{"formula": "cubic ReNi₇", "sg": "Fm3̄m, cubic", "xc": "DFT-PBEsol", "magnetic moment per atom [μB/atom]": 0.26}